DFT results

When InAl4As4Sb in #160 (-1% (0001) biaxial strain) is calculated with PBEsol, the m_h* (harmonic average over directions) is 0.227 m_0, the total energy per atom referenced to zero strain is 2.201 meV per atom and the mean in-plane stress (negative in compression) is -1.402 GPa. We ran PBEsol on Mg4SSe2Te in #40 and found that its m_h* (harmonic average over directions) is 0.492 m_0, its median energy of optical excitations is 5.725 eV and its configurational energy (I-42m ordering taken as zero) is 12.72 meV per atom. When BaSc4O7 in Pmmn is calculated with mBJ (remark: doubtful), the m_h* (harmonic average over directions) is 4.219 m_0. We ran PBEsol on Cd5ZnSTe5 in Pmm2 and found that its m_h* (harmonic average over directions) is 0.156 m_0 and its median energy of optical excitations is 4.249 eV.